monoclinic ZrO2, zirconium-vacancy-assisted migration of zirconium-site magnesium, q = -6 by HSE (remark: The guest and the vacancy have formal charges of one sign, so they may repel, and be kept together only by the definition; this method missed its lab check) => E_mig for diffusion along [0 0 1] 2.01 eV
diamond-cubic C, interstitial germanium diffusion, q = 0, unpaired electrons: 2 by HSE (remark: If the spin changes on the way, to 0 unpaired electrons, the barrier in r2SCAN could be as low as 7.22 eV, or lower if opposite spins part; If the spin changes on the way, to 0 unpaired electrons, the barrier in HSE06 could be as low as 7.20 eV, or lower if opposite spins part) => migration energy barrier for 3D percolation 7.90 eV